DFT results

Crystal & Space group & Method & Remark & Hole mass (harmonic mean over directions) [m_e] \\
\hline
SrIn2Ge2O8 & P-3 & r2SCAN meta-GGA & doubtful & 6.509 \\
dialuminum trisulfide (Al2S3) & Cm, no. 8 & HLE16 & - & 1.579 \\
NaLi2Nb3Rh3In3 & Imm2 & TM & doubtful & 0.342 \\
HgGa4As4S & R3m, no. 160 & r2SCAN meta-GGA & - & 0.112 \\